According to r²SCAN+rVV10, Pb3SiTe4 in Pm-3m has a density of 7.49 g/cm³, an energy above competing phases of 171 meV/atom and a cohesive energy of 3.23 eV/atom. According to r²SCAN+rVV10, SSeZr in P3m1, #156 has a density of 4.62 g/cm³, an energy above competing phases of 0 meV/atom and a cohesive energy of 5.60 eV/atom. At the vdW-DF-cx level, AlGeTe in R-3m, #166 shows a density of 4.50 g/cm³ and an energy above competing phases of -28 meV/atom. According to r2SCAN meta-GGA, Ca4CuIn12 intermetallic in Im-3m, #229 has a density of 6.23 g/cm³, an energy above competing phases of 54 meV/atom, a cohesive energy of 2.79 eV/atom and a states at Fermi level of 0.44 per eV per atom. According to r²SCAN+rVV10, KMgPO4·H2O in Pmn21, #31 has a density of 2.74 g/cm³, an energy above competing phases of -20 meV/atom and a cohesive energy of 4.79 eV/atom. According to r2SCAN meta-GGA, CaAl2Ge2 (calcium aluminum germanide) in P-3m1, #164 has a density of 3.70 g/cm³, an energy above competing phases of -119 meV/atom, a cohesive energy of 3.89 eV/atom and a states at Fermi level of 0.05 per eV per atom. According to r²SCAN+U, Ti3VO8 (titanium vanadium oxide) in C222, #21 has a density of 3.90 g/cm³ and an energy above competing phases of 109 meV/atom. At the r²SCAN+rVV10 level, Sr6Sn2NF in Fm-3m shows a density of 4.72 g/cm³, an energy above competing phases of -46 meV/atom and a cohesive energy of 3.81 eV/atom. At the r2SCAN meta-GGA level, Co2Ge (cobalt germanide) in P-3m1, #164 shows a density of 9.19 g/cm³, a cohesive energy of 4.44 eV/atom and a states at Fermi level of 0.601 per eV per atom. Experiment gives Co2Ge (hexagonal, P63/mmc) a density of 8.91 g/cm³ (theoretical). At the r²SCAN+rVV10 level, BiP2S6Tl in P21, #4 shows a density of 4.65 g/cm³, an energy above competing phases of -17 meV/atom and a cohesive energy of 3.48 eV/atom. At the r2SCAN meta-GGA level, ScInTe3 (scandium indium telluride) in Cmc21, #36 shows a density of 5.24 g/cm³, an energy above competing phases of 16 meV/atom and a cohesive energy of 3.58 eV/atom. According to r2SCAN meta-GGA, ScTi2Co3 intermetallic in P4/mmm, #123 has a density of 6.25 g/cm³, an energy above competing phases of -5 meV/atom, a cohesive energy of 4.99 eV/atom and a states at Fermi level of 0.38 per eV per atom.